Computed values

## Ag2KRbSe2 (P4mm)
r²SCAN+rVV10 results
remark: doubtful
hole effective mass (harmonic mean over directions): 0.826 mₑ

## Mg4NbO4S (I4/m)
HSE06 results
density of states within about 0.4 eV of the Fermi energy: 0.287 states/eV per atom
mixing energy relative to Mg4NbO5 and Mg4NbS5 in the I4/m structure: 131.7 meV per atom

## BaO6Sr2Zn3 (C2), P = 3 GPa
r²SCAN+SOC results
calculated bandgap energy: 2.86 eV

## NbSi6TaW (Fmm2)
PBEsol results
density of states within about 0.2 eV of the Fermi energy: 0.263 states/eV per atom
isotropic shear modulus μ (Hill approximation): 164.8 GPa
isotropic Young's modulus in the Voigt–Reuss–Hill (VRH) scheme: 388.8 GPa
νH: 0.180
longitudinal wave velocity of the polycrystalline aggregate: 7.164 km s⁻¹
speed of sound (shear waves, polycrystal): 4.477 km s⁻¹